| Crystal | Symmetry | System | Theory | Remark | Result |
|---|---|---|---|---|---|
| tetragonal Fe₈Pt | I4/mmm | without spin polarization | SOGGA | doubtful: it includes the strain energy of another functional's geometry | energy relative to the ferromagnetic start 56.92 meV per Fe atom |
| tetragonal BiPd₆Ta | P4/mmm | - | HSE | - | lowest optical phonon at the zone centre (negative if imaginary) 57.28 cm⁻¹ |
| cubic BeGaIrTi | F4̄3m | - | GGA-PBEsol | - | formation energy -0.53 eV/atom |
| rhombohedral Hf₂Se₆Ta | R3̄ | under biaxial strain of -0.8% in the (0001) plane | r2SCAN+D3(BJ) | - | strain normal to the (0001) plane 0.336 % |
| CoPt7Ge4 | Pm | +3% biaxial strain in the (001) plane | optPBE-vdW | - | calculated band gap 0.00 eV |
| monoclinic As₄HfPd₄Zr₂ | Pm | ε_[001] = +1.5%, uniaxial | GGA-PBEsol | doubtful: the average over energy may be far from the value at the Fermi level itself, and can even change the other way | density of states within about 0.4 eV of the Fermi level 0.254 states/eV per atom |
| rhombohedral FeIr₄ | R3̄m | - | r²SCAN | doubtful: two programs disagree under PBEsol | volume 13.9 Å³/atom |
| triclinic BeCaP₂Se₃Te₃ | P1 | - | r2SCAN+D3(BJ) | doubtful | hole mass (harmonic mean over directions) 0.622 m_e |